crystal & space group & case & theory & remark & surface energy [J m-2] & expt. \\
\hline
Pb$_{2}$Bi$_{2}$Te$_{5}$ & Cm, monoclinic & (010) surface, film thickness 6.3 Å & PET-OMAD-S (machine-learned potential) & - & 0.12 & - \\
rock-salt PbSe & Fm-3m & (110) surface, 6.4 Å film & LDA & - & 0.66 & - \\
wurtzite GaN & P63mc & (10-10) surface, 8.3 Å film & SevenNet-l3i5 (machine-learned potential) & - & 1.52 & - \\
CdO (cadmium(II) oxide) & F-43m, cubic & (110) surface, film thickness 7.2 Å & rSCAN & doubtful: it includes the strain energy of another functional's geometry & 0.90 & CdO (Fm-3m): mean surface energy 0.5 J/m² (rough surface enthalpy from heat of dissolution of powder, heat of solution calorimetry) \\
CsGeBr$_{2}$Cl & Cm, monoclinic & (010) surface, film thickness 8.0 Å & PBE+D3(BJ) & - & 0.23 & - \\
La4N2Se3 & Pnnm & (100) surface, 7.2 Å film & PBEsol & doubtful: it includes the strain energy of another functional's geometry & 0.74 & - \\
B1 rubidium bromide & - & (001) surface, film thickness 17.0 Å & PBEsol & - & 0.10 & - \\
Sc$_{2}$InN$_{3}$ & P-3m1, trigonal & (10-10) surface, film thickness 5.6 Å & r²SCAN & doubtful: it includes the strain energy of another functional's geometry & 3.09 & - \\
Co$_{3}$Ir & P6$_{3}$/mmc, hexagonal & (0001) surface, film thickness 4.1 Å & PBE & - & 2.06 & - \\
NiCu & P-6m2 & (11-20) surface, 3.7 Å film & PBEsol & - & 2.31 & - \\
Pb2SSe & C2/m & (010) surface, 10.5 Å film & LDA & - & 0.60 & - \\
RuCuAl$_{2}$ & P4/mmm, tetragonal & (110) surface, film thickness 8.7 Å & LDA & doubtful: it includes the strain energy of another functional's geometry & 1.99 & - \\
alpha-zinc dichloride & - & (110) surface, film thickness 8.3 Å & PBE & - & 0.21 & - \\
Ru$_{4}$Cu$_{3}$Al$_{3}$ & C2/m, monoclinic & (100) surface, film thickness 14.5 Å & r²SCAN & - & 1.47 & - \\
MgZn$_{2}$S$_{2}$Se & P3m1, trigonal & (11-20) surface, film thickness 7.9 Å & PET-OMAD-S (machine-learned potential) & - & 0.42 & - \\
PaSO & F-43m, cubic & (110) surface, film thickness 4.2 Å & PBEsol & - & -0.09 & - \\